First-principles data

crystal & symmetry & system & theory & remark & result \\
\hline
Mg6IrPd2 & P-3m1 & (0001) surface, 8.5 Å film & GGA-PBEsol & - & electron work function 3.09 eV \\
DyAgSn & No. 186 & - & r²SCAN & doubtful & density of electronic states g(E) within roughly 0.2 eV on either side of the Fermi level 1.631 states/eV per atom \\
BaSrMg2Bi4 & I4mm & (100) surface, 4.6 Å film & HSE06 & - & theoretical bandgap energy 0.76 eV \\
Fe$_2$CoB$_2$ & No. 127 & - & r²SCAN & - & density of electronic states g(E) within roughly 0.2 eV on either side of the Fermi level 0.484 states/eV per atom; spin polarization near the Fermi level -45.51 %; largest atomic spin magnetic moment 2.426 μB \\
Pb$_2$HfSnO$_6$ & No. 146 & neutral Pb vacancy (site 1 of 2), 30-atom supercell & DD-PBE0 & - & theoretical largest gap near E$_F$ 2.060 eV; theoretical occupied-unoccupied gap 1.298 eV \\
Sc$_3$GaO & No. 63 & (110) surface plane, d$_{slab}$ = 12.7 Å & GGA-PBEsol & - & electron work function 3.09 eV \\
Ag$_7$In$_6$ & No. 166 & - & GGA-PBEsol & doubtful & density of electronic states g(E) within roughly 0.4 eV on either side of the Fermi level 0.341 states/eV per atom \\
Ni$_5$B$_3$ & No. 69 & Pt on the Ni site (4-fold site), 1 out of 20 & BEEF-vdW & - & density of electronic states g(E) within roughly 0.4 eV on either side of the Fermi level 0.513 states/eV per atom \\
LaFeSi$_2$ & No. 166 & - & PBEsol+DMFT & - & max. long-lived d moment (PM state) 0.394 μB; maximum instantaneous local moment of a d shell 1.724 μB; mass enhancement m*/m 1.352 \\
Hg$_2$ZnSeTe$_2$ & No. 8 & - & Stillinger-Weber (force field) & - & bulk modulus 50 GPa \\
ZrTaC & - & (110)-oriented slab, thickness ≈ 9 Å, indices referred to the ordered cell, Si substituted for the outermost C & HSE06 & - & electron work function 3.79 eV \\
In$_2$GaP$_2$As & No. 6 & neutral Ga vacancy (next to 1 As and 3 P), pure-element reservoirs, 24-atom supercell & LDA & doubtful: it includes the strain energy of another functional's geometry & E$_{form}$ 3.93 eV \\
Zr$_6$FeGa$_2$ & No. 189 & neutral Ga vacancy, 27-atom supercell & r²SCAN & - & average outward relaxation of the first-neighbor shell around the defect -0.022 Å; maximum host-atom displacement 0.197 Å \\
TiFePt2 & P4/mmm & neutral Fe-on-Ti antisite, 32-atom cell, from the pure elements & r2SCAN-L & doubtful: it includes the strain energy of another functional's geometry & E$_{form}$ 1.63 eV \\
Ca2AgIn & Pmma & - & r²SCAN & doubtful: it includes the strain energy of another functional's geometry & ΔH$_f$ -0.42 eV atom⁻¹ \\
La2Pd4GaAs3 & C222 & - & r²SCAN & - & a-axis length 6.150 Å; unit-cell parameter b 6.170 Å; lattice constant c 10.29 Å \\
RbSnCl$_3$ & No. 11 & (100) surface plane, d$_{slab}$ = 16.5 Å & HSEsol & - & IP 6.45 eV \\
Gd$_2$Ge$_2$O$_7$ & No. 12 & (110) surface plane, d$_{slab}$ = 5.5 Å & HSEsol & - & magnetic moment per atom 1.27 μB per atom \\
Si$_4$C$_3$Ge & No. 6 & neutral Ge vacancy (site 2 of 2), 32-atom supercell & GGA-PBEsol & - & density of electronic states g(E) within roughly 0.4 eV on either side of the Fermi level 0.138 states/eV per atom \\
In2AlN2As & Imm2 & (100) surface, 9.2 Å film & r2SCAN+SOC & - & E$_{surf}$ 0.99 J m-2 \\
Sc2Hf2Co3 & R-3m & Zr substituting for Sc, 1 in 8 & SevenNet-l3i5 (machine-learned potential) & - & ΔE$_{sub}$ 0.18 eV \\
Te$_2$Se & No. 186 & two-dimensional crystal, 1L nanosheet & rVV10 & - & cleavage energy 0.47 J m-2 \\
NpAs & Fm-3m & (001) surface, 5.7 Å film & GGA-PBEsol & - & density of electronic states g(E) within roughly 0.2 eV on either side of the Fermi level 3.344 states/eV per atom; spin polarization near the Fermi level 97.19 %; largest atomic spin magnetic moment 3.491 μB \\
ordered PtS$_{0.4}$Se$_{1.2}$Te$_{0.4}$ & No. 8 & - & r2SCAN+D3(BJ) & - & a-axis length 32.49 Å; unit-cell parameter b 3.753 Å; lattice constant c 5.243 Å \\
ordered Sn$_{0.125}$Ge$_{0.75}$Si$_{0.125}$ & No. 6 & - & LDA & - & theoretical occupied-unoccupied gap 0.000 eV \\
CaIn$_2$O$_4$ & No. 63 & N on the O site (next to 2 Ca and 3 In), 1 out of 16 & r2SCAN+D3(BJ)-ATM & doubtful: it includes the strain energy of another functional's geometry & ΔE$_{sub}$ 5.11 eV \\
EuZn$_2$Sn$_2$ & No. 129 & (100) surface plane, d$_{slab}$ = 9.1 Å & GGA-PBEsol & - & nearest-neighbor distance averaged over all atoms 2.796 Å; slab thickness between the outermost nuclei 7.309 Å; minimum interatomic distance 2.601 Å \\
delta-AuSn & - & Si on the Sn site, 6.25% Si doping & WC & - & density of electronic states g(E) within roughly 0.4 eV on either side of the Fermi level 0.333 states/eV per atom \\
SnGe$_5$SSe$_5$ & No. 6 & - & HSE06 & - & theoretical largest gap near E$_F$ 0.429 eV; theoretical occupied-unoccupied gap 0.429 eV \\
Ba$_3$Sr$_2$CaO$_6$ & No. 5 & - & r²SCAN & - & ΔH$_f$ -2.90 eV atom⁻¹ \\
Lu$_2$Zr$_2$O$_7$ & No. 12 & (110) surface plane, d$_{slab}$ = 10.9 Å & r2SCAN+rVV10 & doubtful: it includes the strain energy of another functional's geometry & E$_{surf}$ 1.46 J m-2 \\
IrRh3 & Pm-3m & (111) surface, 6.6 Å film & HSE06 & - & theoretical bandgap energy 0.00 eV \\